formula & space group & case & theory & remark & result \\
\hline
Co1 Nb1 P1(100) slab & Pnma, no. 62 & d_slab = 6.1 Å & HSE06 & - & density of states within about 0.2 eV of the Fermi energy 0.310 states/eV per atom \\
Ag2 Ba1 Ge2 & - & (100) thin film, thickness: approx. 9 Å & PBEsol & - & computed electronic band gap 0.00 eV \\
MgTa4Rh5 & P4/mmm & (101) surface, 11.4 Å film & r2SCAN & - & work function Φ 4.09 eV \\
Cu1 Hf6 Te2(101̄0) slab & P6̄2m, no. 189 & d_slab = 6.5 Å & r2SCAN & - & density of states within about 0.2 eV of the Fermi energy 1.283 states/eV per atom \\
C14 Laves phase ScTc2 & P63/mmc & Zr substituting for Sc, 1 in 12 & SCAN+rVV10 & - & density of states within about 0.4 eV of the Fermi energy 0.828 states/eV per atom \\
Mo1 Nb1 W6 & P4/mmm, no. 123 & - & r2SCAN+SOC & - & density of states within about 0.4 eV of the Fermi energy 0.380 states/eV per atom \\
Bi1 F1 O3 S1(010) slab & P2₁/m, no. 11 & d_slab = 7.1 Å & LDA & doubtful: it includes the strain energy of another functional's geometry & surface energy γ 0.40 J m⁻² \\
AgIn & P21/m & (100) surface, 9.7 Å film & PBEsol & doubtful & density of states within about 0.2 eV of the Fermi energy 0.342 states/eV per atom \\
ordered Cd₀.₈Hg₀.₂S₀.₂Se₀.₈ & Imm2, no. 44 & neutral interstitial selenium, periodic cell with 30 atoms & LDA & - & computed E_gap (HOMO-LUMO) 0.171 eV; computed max. energy gap near E_F 0.211 eV \\
Br5 Cd1 Cs3 & I4/mcm, no. 140 & gallium dopant on a cadmium site, on 1 of 4 sublattice sites & HSE06 & - & unit-cell edge length a 9.787 Å; lattice parameter c 16.09 Å; doped-site bond distance d_avg, averaged over the 4 nearest neighbours 2.577 Å; per-atom volume change ΔV/V_0 0.005 % \\
ordered Ta₁.₅Nb₀.₅VC₃ & P3m1, no. 156 & neutral carbon-site vacancy (site 1 of 6), periodic cell with 48 atoms & HSE06 & - & density of states within about 0.4 eV of the Fermi energy 0.308 states/eV per atom \\
Al3 Cu2 Hf1 Ni1 Sc2(010) slab & Amm2, no. 38 & d_slab = 17.9 Å & optB86b-vdW & - & work function Φ 3.73 eV \\
TiGeN2O & Cc & (010) surface, 9.0 Å film & HISS & - & computed electronic band gap 3.77 eV \\
Cd5Zn3S7Se & P3m1 & P substituting for S (site 5 of 7), 1 in 21 & LDA & doubtful: it includes the strain energy of another functional's geometry & ΔE_sub 2.38 eV \\
Ag2 Ca1 S2(112̄0) slab & P3̄m1, no. 164 & d_slab = 10.3 Å & HSE06 & - & ionization energy 5.30 eV \\
Cs4 O4 Rh1(010) slab & C2/m, no. 12 & d_slab = 9.9 Å & SevenNet-l3i5 (machine-learned potential) & - & surface energy γ 0.40 J m⁻² \\